DFT results

- bare Ru(0001) surface, reaction RuCpEt(CO)2 → C9H9O2Ru* + H* (by C-H scission; RuCpEt(CO)2 = dicarbonyl(cyclopentadienyl)(ethyl)ruthenium) at a full inhibitor layer of aniline (bound by aniline → C6H6N* + ½ H2; 1.9 per nm²), slab cell with a surface area of 1.57 nm²: optB88-vdW//r2SCAN+rVV10 (remark: not checked against measurements; a higher saddle may lie on the way; an unconfirmed saddle) transition-state energy referenced to the reactants at infinite separation -0.85 eV, activation barrier relative to the adsorbed state 0.59 eV, transition-state energy difference between the inhibited and uninhibited surfaces (inhibited − uninhibited, each at its best site) 1.38 eV
- amorphous SiO2 with 4.1 OH per nm², reaction [C2H3O2]* + Hf(MeCp)2Me2 → Me* + [C2H3O2]Hf(MeCp)2Me (Hf(MeCp)2Me2 = dimethylbis(methylcyclopentadienyl)hafnium) at a full inhibitor layer of acetic acid (bound by AcOH + OH* → C2H3O2* + H2O; 3.4 per nm²), 1.45 nm² cell: optB88-vdW//r2SCAN+rVV10 (remark: not checked against measurements; an unconfirmed saddle; one patch of a glass that a learned potential made; the slab has a lower form) transition-state energy referenced to the reactants at infinite separation 0.27 eV, activation barrier relative to the adsorbed state 1.40 eV